Task: estimate the PBEsol+D3 result for indium bismuth antimonide (In2BiSb) (P-4m2).
Answer: volume 35 A^3/atom

Task: estimate the GGA-PBEsol result for MgCd5Se2Te4 (P3m1).
Answer: volume 32 A^3/atom

Q: What does rev-vdW-DF2 give for NbSeS (P-3m1) (ordered, space group P-3m1, 25% unlike pairs)?
A: The volume is 20 A^3/atom.

Q: What does r2SCAN meta-GGA give for Hg4PbSe4Te (Imm2)?
A: The volume is 33 A^3/atom.

Task: estimate the r²SCAN+D3(BJ) result for Zr3STe5 (P3m1).
Answer: volume 29 A^3/atom

Q: What does GGA-PBEsol give for GaAl4N2As3 (I-4m2)?
A: The volume is 17 A^3/atom.

Task: estimate the HSE06 hybrid DFT result for BaBiSbO6 (P312).
Answer: volume 17 A^3/atom

Q: What does rVV10 give for C34H24O2 (C2/c)?
A: The volume is 9 A^3/atom.